First-principles data

Q: What does r2SCAN+rVV10 give for the reaction [C2H3O2]* + Mo(NtBu)2(NMe2)2 → NMe2* + [C2H3O2]Mo(NtBu)2(NMe2) (Mo(NtBu)2(NMe2)2 = bis(tert-butylimido)bis(dimethylamido)molybdenum) at a full inhibitor layer of acetic acid (bound by AcOH + NH2* → C2H3O2* + NH3; 4.3 per nm²), less one molecule per cell, on amorphous Si3N4 with 4.3 NH2 and 4.3 NH per nm² (1.16 nm² cell) (remark: an unconfirmed saddle; one patch of a glass that a learned potential made; the slab has a lower form)?
A: The r‡(Mo–O) for the reacting atoms is 3.37 Å, the r‡(N–Si) for the reacting atoms is 2.30 Å, the r‡(Mo–N) for the reacting atoms is 2.11 Å and the r‡(O–Si) for the reacting atoms is 1.68 Å.

Q: What does r2SCAN+rVV10 give for the reaction [C4H7O2]* + MoO2Cl2 → Cl* + [C4H7O2]MoO2Cl* at a full inhibitor layer of butanoic acid (bound by nPrCOOH + OH* → C4H7O2* + H2O; 4.5 per nm²) on a-Al2O3 slab with 7.2 surface OH per nm² (1.11 nm² cell) (remark: an unconfirmed saddle; one patch of a glass that a learned potential made; the slab has a lower form)?
A: The r‡(Mo–O) for the reacting atoms is 2.24 Å, the r‡(Cl–Al) for the reacting atoms is 2.55 Å, the r‡(Mo–Cl) for the reacting atoms is 2.37 Å and the r‡(O–Al) for the reacting atoms is 2.09 Å.

Task: estimate the r2SCAN+rVV10 result for the reaction MoOCl4 → MoCl4* + O* at a full inhibitor layer of butanal (bound by butanal → C4H7O* + ½ H2; 5.9 per nm²) on bare Mo(110) surface (1.54 nm² cell) (remark: an unconfirmed saddle; its electronic state is in doubt).
Answer: shorter of the two reacting Mo-O distances at the TS 1.79 Å and d_long(Mo-O) of the reacting pairs at the TS 2.59 Å

Task: estimate the r2SCAN+rVV10 result for the reaction MoCl5 → MoCl4* + Cl* at a full inhibitor layer of butanethiol (bound by BuSH → C4H9S* + H*; 0.7 per nm²) on dried non-crystalline SiO2 featuring exposed, strained Si sites and free OH groups at an areal density of 1.4 nm⁻² (1.45 nm² cell) (remark: one patch of a glass that a learned potential made; the slab has a lower form).
Answer: r‡(Mo–O) for the reacting atoms 2.08 Å, r‡(Cl–Si) for the reacting atoms 2.49 Å, r‡(Mo–Cl) for the reacting atoms 2.56 Å and r‡(O–Si) for the reacting atoms 1.99 Å

Task: estimate the r2SCAN+rVV10 result for the reaction MoCl5 → MoCl4* + Cl* at a full inhibitor layer of (dimethylamino)trimethylsilane (bound by SiMe3(NMe2) + H* → SiC3H9* + C2H7N; 2.5 per nm²), less one molecule per cell, on a-HfO2 slab with 6.7 surface OH per nm² (1.19 nm² cell) (remark: one patch of a glass that a learned potential made).
Answer: r‡(Mo–O) for the reacting atoms 2.07 Å, r‡(Cl–Hf) for the reacting atoms 2.57 Å and r‡(Mo–Cl) for the reacting atoms 3.69 Å

Q: What does r2SCAN+rVV10 give for the reaction [CH3O3S]* + MoCl5 → Cl* + [CH3O3S]MoCl4* at a full inhibitor layer of methanesulfonic acid (bound by MeSO3H → CH3SO3* + ½ H2; 6.1 per nm²), less one molecule per cell, on bare W(110) surface (1.48 nm² cell) (remark: the reference layer relaxed to a lower form)?
A: The r‡(Mo–O) for the reacting atoms is 2.91 Å, the r‡(Mo–Cl) for the reacting atoms is 4.37 Å and the r‡(Cl–W) for the reacting atoms is 2.44 Å.